| Crystal | Symmetry | Case | Theory | Formation energy with respect to competing phases (LDA) [meV atom⁻¹] |
|---|---|---|---|---|
| BaCaPt | Pnma | compare: mixture | LDA against the same mixture | 0.0 |
| Li2HPO4 | Pmn21 | compare: mixture | LDA against the same mixture | 42 |